First-principles data

Calculations on Al5Ru6Ti [Cmmm, No. 65] with r²SCAN yield a formation enthalpy of -0.77 eV/atom. Calculations on RhSbS [P213] with DFT-LDA (remark: doubtful: it includes the strain energy of another functional's geometry) yield a formation enthalpy of -0.71 eV/atom. Calculations on CdMg4S8Zn3 [P1, No. 1] with HSE yield a formation enthalpy of -1.21 eV/atom. Calculations on AuCaSnY [F-43m, No. 216] with HSE yield a formation enthalpy of -0.79 eV/atom. With DFT-LDA, we obtain for orthorhombic FeSi2 (remark: doubtful: it includes the strain energy of another functional's geometry) a formation enthalpy of -0.60 eV/atom. Experimentally, it has a formation enthalpy of -18.6 kcal/mol (298 K). With GGA-PBEsol, we obtain for Co3RuV4 [Im-3m, No. 229] a formation enthalpy of -0.12 eV/atom. Calculations on AlIr2SrTa [I-4m2, No. 119] with GGA-PBEsol yield a formation enthalpy of -0.55 eV/atom. With r²SCAN+D4, we obtain for AlAsO4 [P21, No. 4] a formation enthalpy of -2.17 eV/atom. In the lab, AlAsO4 (P3121) shows a formation enthalpy of -1431.1 kJ/mol (298.15 K). With DFT-LDA, we obtain for Al7Cu2NiPt2 [Cm, No. 8] (remark: doubtful: it includes the strain energy of another functional's geometry) a formation enthalpy of -0.43 eV/atom. Calculations on orthorhombic MnNiGe [Pnma] with HSE (remark: doubtful: it includes the strain energy of another functional's geometry) yield a formation enthalpy of -0.30 eV/atom. With r²SCAN, we obtain for CaMnRuGe2 [I-4m2] (remark: doubtful: it includes the strain energy of another functional's geometry) a formation enthalpy of -0.53 eV/atom. Calculations on Co5Cr2Ir [I4/mmm, No. 139] with r²SCAN (remark: doubtful: the cells may be in different spin or electronic states, so their differences needn't come from the stated change) yield a formation enthalpy of 0.18 eV/atom. Calculations on Na2Li2PtO4 [Cm] with HSE yield a formation enthalpy of -1.20 eV/atom. Calculations on Cd4SSe6Te3Zn6 [Pm, No. 6] with GGA-PBEsol yield a formation enthalpy of -0.51 eV/atom. Calculations on GePt2Y [P63/mmc, No. 194] with r²SCAN yield a formation enthalpy of -1.04 eV/atom. Calculations on Br6CoCs2Sc [P-3m1, No. 164] with MACE-MPA-0+D3(BJ) (machine-learned potential) yield a formation enthalpy of -1.70 eV/atom. Calculations on Mg2Rh2Al [P4/mbm] with GGA-PBEsol yield a formation enthalpy of -0.57 eV/atom. Calculations on NaIn2BiI6 [R3] with GGA-PBEsol yield a formation enthalpy of -0.75 eV/atom. Calculations on InSnGaF6 [P3] with SG4 (remark: doubtful: it includes the strain energy of another functional's geometry) yield a formation enthalpy of -2.19 eV/atom. Calculations on Co3MoW2 [Pmm2, No. 25] with HSE (remark: doubtful: it includes the strain energy of another functional's geometry) yield a formation enthalpy of 0.63 eV/atom. With GGA-PBEsol, we obtain for Hf3N4 [Pnma, No. 62] a formation enthalpy of -1.74 eV/atom. With r²SCAN, we obtain for Cr2Rh3Zn [P4/mmm] a formation enthalpy of -0.20 eV/atom. Calculations on Ba3Bi2In2Sb2 [Cm, No. 8] with r²SCAN yield a formation enthalpy of -0.87 eV/atom. Calculations on I4SSeSr4 [C2/m, No. 12] with r²SCAN+D3(BJ) yield a formation enthalpy of -2.28 eV/atom.